Crystal  Symmetry  Case  Functional  Remark  Result  experiment
InBPSb  R3m  -  optB88-vdW  -  hole eff. mass (directional harmonic avg.) 0.124 m0; shear modulus (VRH average) 42.58 GPa; Young's modulus (Voigt–Reuss–Hill average) 105.6 GPa; stiffness matrix element C11 127.2 GPa; stiffness matrix element C12 35.37 GPa  -
AgCaLaTeO6  F-43m  -  r²SCAN  doubtful  hole eff. mass (directional harmonic avg.) 0.738 m0  -
CdCl2 (cadmium(II) chloride)  R-3m  -  PBE+D3(BJ)  -  lattice parameter a 3.856 Å; cell parameter along the c axis 17.57 Å; theoretical density 4.034 g/cm³; mean nearest-neighbour distance 2.652 Å; shortest Cd–X distance (X any atom) 2.652 Å  a = 3.854, c = 17.46 Å (hexagonal), density = 4.05 g/cm³ (given as relative density)
HfSiO4 (hafnium orthosilicate)  I41/amd  -  MACE-MPA-0 (machine-learned potential)  -  formation energy -3.37 eV atom⁻¹  formation enthalpy = -2050.6 kJ/mol (hafnon (zircon structure), 298 K, drop solution calorimetry)
BaMg2P2  P-3m1  ε_biax = +1.5% in the (0001) plane  HSE06@PBE  -  calculated direct gap Eg,dir 2.588 eV  -
ordered MoS1.5Se0.5  P-3m1  -  HSE06@PBE  -  calculated direct gap Eg,dir 2.064 eV  -
GaY3N4  P-43m  -  GGA-PBE  -  shear modulus (VRH average) 33.04 GPa; Young's modulus (Voigt–Reuss–Hill average) 90.54 GPa; stiffness matrix element C11 141.1 GPa; stiffness matrix element C12 104.2 GPa; stiffness matrix element C44 48.76 GPa  -
MgZn  Pmma  -  r²SCAN  -  cell volume per atom 17.3 Å3/atom  -